First-principles data

SevenNet-0 (machine-learned potential) gives rhombohedral HfZrTa$_2$Nb$_2$V$_2$C$_8$ (No. 160) (remark: doubtful: the cell and its end members may not have kept one structure) a mixing enthalpy with respect to R3m ZrTaNbVC$_4$ and R3m HfTaNbVC$_4$ of 0.101 meV/atom.